DFT results

Crystal & System & Method & Remark & Result \\
\hline
reaction Al(CH$_3$)F* → AlF* + CH$_3$* on Al-terminated D0₂₃-ZrAl$_3$(110) & - & optB88-vdW//rev-vdW-DF2 & the same calculation in rev-vdW-DF2 missed its lab check; the top lies below the separated reactants or products & activation energy (E$_a$) relative to the adsorbed reactant state 0.54 eV \\
Rh(hfac)(CO)$_2$* → Rh(CF$_3$C(O)CC(CF$_3$)O)(CO)$_2$* + H* on Rh(211) with 4.5 Si atoms nm⁻² preadsorbed & 1.78 nm² cell, hfac: hexafluoroacetylacetonate & RPBE//rev-vdW-DF2 & - & activation energy (E$_a$) relative to the adsorbed reactant state 0.97 eV; apparent activation barrier, referenced to the gas-phase reactant 0.56 eV \\